Simulation summary

| Formula | Symmetry | Case | Method | Remark | Result |
|---|---|---|---|---|---|
| α-aluminium oxide | R-3c | F substitutional on O, charge 0, spin 1/2, about C2 symmetry, nucleus: Al with 6 O at 1.86 to 1.99 Å, 3.51 Å from the atom with the most spin, mean of 2 alike | r²SCAN on HSE06 geometries | this charge is never the stable one | quadrupole coupling eQVzz/h of ²⁷Al 1.97 MHz; net spin on the atom (in its Voronoi cell) 0.004 electrons |
| 2H-aluminum nitride | - | Al on the N site, charge 0, spin 1, about C3v symmetry, nucleus: Al with 3 N at 1.86 to 1.87 Å and 1 Al at 2.32 Å, 2.32 Å from the atom with the most spin, mean of 3 alike | hybrid DFT (HSE06) | - | quadrupole coupling eQVzz/h of ²⁷Al 5.92 MHz; field-gradient asymmetry η 0.45; net spin on the atom (in its Voronoi cell) 0.221 electrons; net s spin on the atom (in its PAW sphere) 0.026 electrons; net p spin on the atom (in its PAW sphere) 0.065 electrons; net d spin on the atom (in its PAW sphere) 0.019 electrons |